PbTiCSe (P3m1) / PBE / density of states within about 0.2 eV of the Fermi level 0.429 states/eV per atom / mean Fermi velocity 5.931 10⁵ m/s
Cd2Hg3S3Se2 (R3m) / PET-OMAD-S (machine-learned potential) / bulk modulus 55 GPa
GeSi7 (P-4m2), -2% biaxial strain in the (001) plane / PBE / theoretical smallest direct gap 0.751 eV
antifluorite Li2O, pressure: 3 GPa / HSE06@PBE / theoretical band gap 6.7 eV; vs measured: Li2O (Fm-3m) at ambient pressure: band gap = 8.0 eV (single crystal)
BiGaO3 (R3c) / HSE06@PBE / theoretical band gap 4.3 eV
NbW2Mo (P2/m), +2% biaxial strain in the (001) plane / PBEsol / volume 16 Å³ per atom
MgCd5S6 (P3m1), on the lattice of MgCd5Se6 / HSE06@PBE / theoretical smallest direct gap 1.945 eV
Al2Ga2P3As (Pm), uniaxial strain ∥ [100]: +1.6%, transverse dimensions constant / LDA / electron effective mass 0.25 electron masses
PbSb2P2I2 (R3m) / PET-MAD-S 1.6 (machine-learned potential) / formation energy 0.1 eV per atom
LaPd2Ge2 (I4/mmm) / PBE / lattice constant a 4.411 Å / lattice constant c 10.19 Å / density 8.324 g/cm³ / mean distance to the nearest neighbour 2.707 Å / shortest distance from La to its first shell of neighbours 3.366 Å / longest distance from La to its first shell of neighbours 3.370 Å; vs measured: a = 4.338, c = 10.063 Å (CeAl2Ga2 type)
ZnTiO3 (Pna21), +3% biaxial strain in the (001) plane / PBE / lattice constant a 5.507 Å / lattice constant b 5.240 Å / lattice constant c 7.495 Å / density 4.951 g/cm³ / mean distance to the nearest neighbour 1.904 Å / strain normal to the (001) plane -2.322 %; vs measured: unstrained ZnTiO3 (R-3): density = 5.12 g/cm³ (298 K)
Cu2CdSnO4 (C2/m), +0.75% (001) biaxial strain / MACE-MPA-0 (machine-learned potential) / volume 15 Å³ per atom
MoSeTe (P-6m2), -4.5% (0001) biaxial strain / LDA / lowest optical phonon at the zone centre (negative if imaginary) 29.54 cm⁻¹
Sc6VTe2 (P-62m) / LDA / volume 21 Å³ per atom
Mn6PtNi (P4/mmm) / MACE-MPA-0 (machine-learned potential) / elastic constant C44 131.6 GPa / Poisson's ratio (Hill average) 0.198 / longitudinal speed of sound in a polycrystal 4.919 km/s / transverse speed of sound in a polycrystal 3.019 km/s / elastic Debye temperature 427.3 K
SiGe (P63/mmc) / r2SCAN+SOC (remark: doubtful: it includes the strain energy of another functional's geometry) / energy relative to the Pmma structure 454.3 meV/atom